Computed values

r2SCAN + harmonic transition-state theory run on DB_In (back bonds to 2 P + 1 O) near the Al2O3/InP interface on the In-terminated (001) face of InP, 0.4 Å into the InP from interface 2, the lower cation-terminated (001) face of InP against Al2O3, total charge 0, reaction: In-H → H in one of that atom's back bonds (remark: one path at one site in one model; the bonds that change differ from those named; only H's modes are counted; no tunnelling; not checked against measurements) finished: forward kinetic isotope effect, k_H/k_D, at 125 °C = 1.7, forward kinetic isotope effect, k_H/k_D, at 400 °C = 1.5